Computed values

1. monoclinic Na2Li2IrO4 (C2/m): DFT (PBEsol) bulk modulus 75 GPa
2. triclinic PtTeSe4 (P-1): r2SCAN+rVV10 bulk modulus 35 GPa
3. monoclinic Sn3Ge3SeS3Te2 (Cm): PET-OMat-S (machine-learned potential) bulk modulus 28 GPa
4. tetragonal Co2Pt2Ni3 (I4/mmm): PET-OMat-S (machine-learned potential) bulk modulus 210 GPa
5. hexagonal Ba2Mg6Si3 (P-62m): SevenNet-l3i5 (machine-learned potential) bulk modulus 37 GPa
6. SrAuP (I41md): DFT (PBEsol) bulk modulus 75 GPa
7. orthorhombic ScInMnSe3 (Cmcm): DFT (PBEsol) (remark: not the ground state) bulk modulus 31 GPa
8. Mo2WPt12 (I4/m): EAM (force field) bulk modulus 234 GPa
9. rhombohedral Ga3AlN2P2 (R3m): DFT (PBEsol) bulk modulus 111 GPa
10. tetragonal Al4PAs2Sb (I-42m): MACE-MPA-0 (machine-learned potential) bulk modulus 77 GPa
11. trigonal ScAl2Si2 (P-3m1): DFT (PBEsol) bulk modulus 86 GPa
12. tetragonal Zr4NbC5 (I4/mmm): PET-OMat-S (machine-learned potential) bulk modulus 227 GPa
13. tetragonal RhCoNiAl3 (P4mm): DFT (PBEsol) bulk modulus 190 GPa
14. Ca2Nb2O7 (C2/m): DFT (PBEsol) bulk modulus 92 GPa
15. TiPd4Ni3Ge4 (P-42m): MACE-MPA-0 (machine-learned potential) bulk modulus 133 GPa
16. Sr4CaS5 (I4/mmm): DFT (PBEsol) bulk modulus 55 GPa